Computed values

B19 MoIr [Pmma], (110) surface, d_slab = 7.1 Å | PET-OMat-S (machine-learned potential) | surface energy γ 2.93 J m⁻²